Simulation summary

At the LAK on r²SCAN geometries level, an O atom (bonded to 1 Ga and 2 Zn; 3.70 Å from the defect) at an O vacancy (charge 0; the missing O was bonded to 1 Ga and 2 Zn; nearest metals Zn at 1.5 Å, Ga at 1.6 Å, Zn at 1.8 Å, Zn at 3.4 Å and In at 3.6 Å) in amorphous In-Ga-Zn-O (In:Ga:Zn = 1:1:4) (remark: such values missed their lab check; a learned potential made the glass) shows a ¹⁷O quadrupole coupling constant (C_Q) of 3.76 MHz.

At the r²SCAN level, an O atom (bonded to 1 In, 1 Ga and 1 Zn; 3.56 Å from the defect) at an O vacancy (charge 0; the missing O was bonded to 1 Ga and 3 Zn; nearest metals Ga at 1.6 Å, Zn at 1.7 Å, Zn at 2.5 Å, Zn at 2.6 Å and Zn at 3.7 Å) in underdense amorphous InGaZnO4 of density 5.24 g/cm³ (remark: such values missed their lab check; a learned potential made the glass) shows a ¹⁷O quadrupole coupling constant (C_Q) of 4.82 MHz and a quadrupolar asymmetry of 0.18.

At the r²SCAN level, an O atom (bonded to 1 Ga and 2 Zn; 3.53 Å from the defect) at an O vacancy (charge +2; the missing O was bonded to 1 Ga and 3 Zn; nearest metals Zn at 2.1 Å, Zn at 2.2 Å, Zn at 2.3 Å, Ga at 2.4 Å and Zn at 3.5 Å) in amorphous oxide of Ga and Zn in the atomic ratio 1:5 (remark: such values missed their lab check; a learned potential made the glass; includes a lasting rearrangement of the glass) shows a ¹⁷O quadrupole coupling constant (C_Q) of 4.31 MHz and a quadrupolar asymmetry of 0.79.

According to HSE06 on r²SCAN geometries, an O atom (bonded to 1 Ga and 3 Zn; 3.34 Å from the defect) at interstitial H (charge -1; as a hydroxyl; nearest metals Zn at 2.4 Å, Zn at 2.4 Å, Zn at 2.6 Å, Zn at 2.7 Å and In at 2.7 Å) in amorphous In-Ga-Zn oxide (In:Ga:Zn = 1:3:6) (remark: such values missed their lab check; a learned potential made the glass; it may ionize in a larger cell; metals trap two of the electrons, and in HSE06 such forms are almost never as stable as charge +1) has a ¹⁷O quadrupole coupling constant (C_Q) of -1.61 MHz.

At the HSE06 on r²SCAN geometries level, an O atom (bonded to 1 In, 1 Ga and 2 Zn; 3.91 Å from the defect) at an O vacancy (charge 0; the missing O was bonded to 2 In, 1 Ga and 1 Zn; nearest metals Ga at 1.5 Å, In at 1.9 Å, Zn at 2.0 Å, In at 2.6 Å and Ga at 3.0 Å) in amorphous In-Ga-Zn-O (In:Ga:Zn = 3:1:2) (remark: such values missed their lab check; a learned potential made the glass) shows a ¹⁷O quadrupole coupling constant (C_Q) of 3.68 MHz.

According to LAK on r²SCAN geometries, an O atom (bonded to 2 In and 2 Zn; to 2 In and 1 Zn without the defect; 3.27 Å from the defect) at an O vacancy (charge +2; the missing O was bonded to 1 In, 1 Ga and 2 Zn; nearest metals Zn at 2.4 Å, In at 2.4 Å, Zn at 2.6 Å, Ga at 2.8 Å and Ga at 3.6 Å) in amorphous In-Ga-Zn-O (In:Ga:Zn = 1:1:2) (remark: such values missed their lab check; a learned potential made the glass; includes a lasting rearrangement of the glass) has a ¹⁷O quadrupole coupling constant (C_Q) of 3.52 MHz.

At the HSE06 on r²SCAN geometries level, an O atom (bonded to 2 Ga and 1 Zn; 3.16 Å from the defect) at an O vacancy (charge +2; the missing O was bonded to 3 Ga; nearest metals Ga at 2.3 Å, Ga at 2.6 Å, Ga at 2.8 Å, Ga at 2.8 Å and Zn at 2.9 Å) in amorphous In-Ga-Zn-O (In:Ga:Zn = 1:3:2) (remark: such values missed their lab check; a learned potential made the glass) shows a ¹⁷O quadrupole coupling constant (C_Q) of 6.09 MHz.

At the r²SCAN level, an O atom (bonded to 2 In and 1 Ga at 1.81 to 2.18 Å) in amorphous In-Ga-Zn-O (In:Ga:Zn = 3:1:1) (no defects, quench #1) (remark: such values missed their lab check; a learned potential made the glass) shows a ¹⁷O quadrupole coupling constant (C_Q) of 4.23 MHz and a quadrupolar asymmetry of 0.26.

According to HSE06 on r²SCAN geometries, an O atom (bonded to 3 In and 1 Ga; 3.64 Å from the defect) at interstitial H (charge -1; as a hydroxyl; nearest metals In at 2.5 Å, In at 2.5 Å, In at 2.8 Å, In at 3.0 Å and In at 3.1 Å) in amorphous oxide of In and Ga in the atomic ratio 3:1 (remark: such values missed their lab check; a learned potential made the glass; it may ionize in a larger cell; metals trap two of the electrons, and in HSE06 such forms are almost never as stable as charge +1; includes a lasting rearrangement of the glass) has a ¹⁷O quadrupole coupling constant (C_Q) of -2.51 MHz.

According to r²SCAN, an O atom (bonded to 1 In and 2 Ga at 1.81 to 2.23 Å) in amorphous In-Ga oxide (In:Ga = 1:1) (defect-free, quenched sample 2) (remark: such values missed their lab check; a learned potential made the glass) has a ¹⁷O quadrupole coupling constant (C_Q) of 4.87 MHz and a quadrupolar asymmetry of 0.58.

According to LAK on r²SCAN geometries, an O atom (bonded to 2 Ga and 1 Zn; 2.74 Å from the defect) at an O vacancy holding two H (charge +2; as one H on metal and a hydroxyl; the missing O was bonded to 2 Ga and 2 Zn; nearest metals Ga at 1.8 Å, Zn at 2.6 Å, Zn at 2.9 Å, Ga at 3.0 Å and Zn at 3.1 Å) in amorphous Ga-Zn oxide (Ga:Zn = 1:1) (remark: such values missed their lab check; a learned potential made the glass) has a ¹⁷O quadrupole coupling constant (C_Q) of 5.45 MHz.

According to r²SCAN, an O atom (bonded to 2 In, 1 Ga and 1 Zn; 2.62 Å from the defect) at interstitial H (charge -1; as H on metal; nearest metals Zn at 1.8 Å, In at 1.8 Å, Ga at 2.5 Å, Ga at 3.1 Å and In at 3.2 Å) in amorphous In-Ga-Zn oxide (In:Ga:Zn = 2:2:1) (remark: such values missed their lab check; a learned potential made the glass; usually not the lowest form at this charge; the sign means little, as η is near 1) has a ¹⁷O quadrupole coupling constant (C_Q) of 2.66 MHz and a quadrupolar asymmetry of 0.92.

At the HSE06 on r²SCAN geometries level, an O atom (bonded to 2 In and 2 Zn; 2.79 Å from the defect) at an O vacancy (charge +2; the missing O was bonded to 1 Ga and 3 Zn; nearest metals Ga at 2.1 Å, Zn at 2.2 Å, Zn at 2.3 Å, Zn at 2.7 Å and Zn at 3.2 Å) in amorphous In-Ga-Zn-O (In:Ga:Zn = 2:1:2) (remark: such values missed their lab check; a learned potential made the glass; includes a lasting rearrangement of the glass) shows a ¹⁷O quadrupole coupling constant (C_Q) of -1.13 MHz.

At the HSE06 on r²SCAN geometries level, an O atom (bonded to 4 In; 2.60 Å from the defect) at interstitial H (charge +1; as a hydroxyl; nearest metals In at 2.5 Å, In at 2.6 Å, In at 2.9 Å, In at 3.1 Å and In at 3.3 Å) in non-crystalline In2O3 (remark: such values missed their lab check; a learned potential made the glass; the structure isn't a minimum in HSE06) shows a ¹⁷O quadrupole coupling constant (C_Q) of -2.51 MHz.

At the HSE06 on r²SCAN geometries level, an O atom (bonded to 3 Ga; 3.06 Å from the defect) at interstitial H (charge -1; as a hydroxyl; nearest metals Ga at 2.4 Å, Ga at 2.6 Å, Ga at 2.7 Å, Ga at 2.8 Å and Ga at 2.9 Å) in amorphous Ga2O3 (remark: such values missed their lab check; a learned potential made the glass; metals trap two of the electrons, and in HSE06 such forms are almost never as stable as charge +1; includes a lasting rearrangement of the glass) shows a ¹⁷O quadrupole coupling constant (C_Q) of 6.26 MHz.

At the LAK on r²SCAN geometries level, an O atom (bonded to 2 In and 1 Ga; 2.83 Å from the defect) at an O vacancy holding one H (charge -1; as H on metal; the missing O was bonded to 1 In, 2 Ga and 1 Zn; nearest metals Zn at 1.5 Å, Ga at 1.8 Å, Ga at 2.1 Å, Zn at 2.6 Å and In at 3.6 Å) in amorphous In-Ga-Zn-O (In:Ga:Zn = 2:3:1) (remark: such values missed their lab check; a learned potential made the glass; metals trap two of the electrons, and in HSE06 such forms are almost never as stable as charge +1) shows a ¹⁷O quadrupole coupling constant (C_Q) of 5.31 MHz.